First-principles data

Task: estimate the r2SCAN meta-GGA result for ZrTi3N4 (Cmmm).
Answer: unit cell dimension a 6.154 Å, b lattice parameter 12.29 Å, unit cell dimension c 4.345 Å, D_calc 5.882 g/cm3, avg. NN distance rNN 2.139 Å and mean Zr–neighbor distance (6 nearest neighbors) 2.192 Å